## 4H-SiC in P63mc, W on Si's site, 4H polytype, charge 0, spin 1, on the quasi-cubic site of Si, about C3v symmetry, nucleus: C with 3 Si at 1.87 to 1.88 Å and 1 W at 2.07 Å, 2.07 Å from the atom with the most spin
PBEsol on HSE06 geometries results
¹³C Fermi contact term a: -11.8 MHz
axial component b of the carbon-13 hyperfine tensor (A∥ = a + 2b): -0.20 MHz
Voronoi spin population of the atom: 0.064 electrons